Hf2ZrNi4Bi2Sb2 (I-42m) | r2SCAN | quadrupole coupling size (Sb): 87.6 MHz | highest NQR line (Sb): 26.3 MHz
tetragonal ZrTa2Ir9 (P4/mmm, tetragonal) | r2SCAN | quadrupole coupling size (Ta): 89.5 MHz | highest NQR line (Ta): 19.2 MHz
orthorhombic GdAsS (Pnma, orthorhombic) | r2SCAN | quadrupole coupling size (As): 227 MHz | highest NQR line (As): 115 MHz | field gradient Vzz (S): -2.39 ×10²¹ V/m² | field gradient's asymmetry (S): 0.21 | quadrupole coupling size (S): 4.01 MHz | highest NQR line (S): 2.02 MHz
orthorhombic Ba2LaInTe5 (Cmc21, orthorhombic) | r²SCAN+rVV10 | quadrupole coupling size (In): 136 MHz | highest NQR line (In): 20.9 MHz
HfNbCAs (P63mc) | r2SCAN | quadrupole coupling size (As): 29.8 MHz | highest NQR line (As): 14.9 MHz
monoclinic Mg2TaNb3N6 (C2/m, monoclinic) | r2SCAN | quadrupole coupling size (Ta): 1059 MHz | highest NQR line (Ta): 223 MHz
rhombohedral MgNiO2 (R-3m, rhombohedral) | r²SCAN+U | quadrupole coupling size (Ni): 0.402 MHz | highest NQR line (Ni): 0.201 MHz | field gradient Vzz (O): -0.191 ×10²¹ V/m² | field gradient's asymmetry (O): 0.00 | quadrupole coupling size (O): 0.118 MHz | highest NQR line (O): 0.035 MHz
rhombohedral Cs2SrP2O6 (R-3m, rhombohedral) | r2SCAN | quadrupole coupling size (Sr): 28.2 MHz | highest NQR line (Sr): 4.70 MHz | field gradient Vzz (P): -0.69 ×10²¹ V/m² | field gradient's asymmetry (P): 0.00 | field gradient Vzz (O): 7.67 ×10²¹ V/m² | field gradient's asymmetry (O): 0.27